DFT results

With SevenNet-0 (machine-learned potential), we obtain for ilmenite-type zinc metagermanate [R-3, rhombohedral] a maximum zone-centre phonon frequency ω_max of the modelled cell of 652.7 cm⁻¹. With DFT (PBEsol), we obtain for Ag4Zn2SnGeS8 [P1, triclinic] a maximum zone-centre phonon frequency ω_max of the modelled cell of 367.7 cm⁻¹, an enthalpy of mixing ΔH_mix from the Pc end members Ag2ZnSnS4 and Ag2ZnGeS4 of 2.250 meV/atom and a hole effective mass (harmonic mean over directions) of 0.321 m_0. Calculations on TiZrSnS2Se4 [Cm] with r²SCAN+D3(BJ) yield a maximum zone-centre phonon frequency ω_max of the modelled cell of 326.3 cm⁻¹. Calculations on AgAu3SnSb [Pmm2, orthorhombic] with PET-MAD-S 1.6 (machine-learned potential) yield a maximum zone-centre phonon frequency ω_max of the modelled cell of 131.6 cm⁻¹ and an enthalpy of mixing ΔH_mix from the P4mm end members Ag4SnSb and Au4SnSb of -46.03 meV/atom.